* zinc blende SiGe, As incorporated on the Ge sublattice, sublattice concentration 1/16: r2SCAN meta-GGA substitution energy E_sub 0.69 eV